Formula	Symmetry	System	Theory	Remark	Result
Sn2SrRb2Se4	#12	-	HISS	doubtful	hole conductivity effective mass (directional harmonic mean) 0.581 mₑ
SnFeNbLi	#216	-	r2SCAN+rVV10	-	me* 0.43 mₑ
Nb2MoWSe8	Pmm2	-	rVV10	-	average DOS within approximately ±0.4 eV of the Fermi level 0.567 states/eV per atom; isotropic shear modulus μ (Hill approximation) 25.67 GPa; VRH Young's modulus 65.38 GPa; ω_max(Γ) of the simulation cell 299.7 cm^-1; NbMoSe4–NbWSe4 mixing energy (Pmma endmembers as reference) -0.030 meV atom⁻¹; Poisson's ratio from the Hill-averaged bulk and shear moduli 0.273
NiCo3La2Si4	#21	aluminum incorporated on the cobalt sublattice (site 1 of 3), 1 in every 9 substituted	PBEsol	-	average DOS within approximately ±0.4 eV of the Fermi level 0.763 states/eV per atom; spin polarisation near the Fermi level -0.84 %; net μ_spin per cell 3.852 Bohr magnetons; maximum atom-resolved spin moment 0.666 Bohr magnetons